Calculated properties

Crystal, Space group, Method, Spin splitting between the valence band edges [eV], Onset of opposite-spin states above the bottom of the conduction band [eV]
BaRuAs2O8, P-3, r²SCAN, 0.59, 1.99
Am3GaNiS7, P63, r²SCAN, 0.43, 0.93